First-principles data

| Crystal | Space group | Method | Calculated maximum gap around the Fermi energy [eV] | Calculated energy gap between occupied and unoccupied states [eV] |
|---|---|---|---|---|
| trigonal Cd3Zn3Se5Te | P3m1 | r²SCAN | 0.926 | 0.926 |